Calculated properties

formula & space group & case & functional & energy to replace an electron hole with H⁺ [eV] \\
\hline
monoclinic Lu$_2$O$_2$(O$_2$) & C2/m & H$_{i}$ & derived from the study of a defect (r2SCAN, against HSE06's band edges), and from the study of self-trapping (r2SCAN, with the carrier's self-interaction removed) & -0.42 \\
zircon-type ScPO$_4$ & - & - & derived from the study of a defect (r2SCAN, against HSE06's band edges), and from the study of self-trapping (r2SCAN, with the carrier's self-interaction removed) & -1.31 \\